Simulation summary

ZrTaFe3Co (space group R3m, No. 160)
functional: PBEsol
DOS near EF (about ±0.4 eV): 1.141 states/eV per atom
largest local spin magnetic moment μ_spin: 1.341 Bohr magnetons

TlPbI3 (thallium lead iodide) (space group Cmcm, No. 63)
functional: AM05
formation energy from the elements: -0.92 eV/atom

corundum-type indium oxide (space group R-3c, No. 167), applied [1-100]–[11-20] shear of +2.25%
functional: BLYP
theoretical minimum direct energy gap: 0.629 eV
observed: unstrained In2O3 (cubic, Ia-3): band gap = 2.8 eV

AlGa4NP4 (space group P1), -1.6% biaxial strain in the (001) plane
functional: r2SCAN
directionally averaged hole effective mass (harmonic mean): 0.365 m_e
energy relative to the unstrained structure: 5.935 meV atom⁻¹
mean biaxial stress (tension positive): -3.309 GPa

Sr2LiAuIn4 (space group Amm2)
functional: PBEsol
DOS near EF (about ±0.2 eV): 0.436 states/eV per atom

NdBiO2Te (space group P2_1/m, No. 11)
functional: HSE06
strong-absorption edge at α = 10 × 10⁴ cm⁻¹: 2.644 eV
reflectance at 589 nm: 25.10 %
real part of the complex refractive index at 589 nm: 3.008
k at 589 nm: 0.000
real part of the complex refractive index at 193 nm: 2.506
k at 193 nm: 2.283

InCuTiCl6 (space group P312)
functional: HSE06
theoretical minimum direct energy gap: 1.553 eV

V2Cr2Al5 (space group Immm, No. 71), (001) plane strained biaxially by +2%, remaining dimensions unchanged
functional: LDA
remark: doubtful
DOS near EF (about ±0.2 eV): 0.787 states/eV per atom
spin polarization near EF: -4.66 %
largest local spin magnetic moment μ_spin: 1.669 Bohr magnetons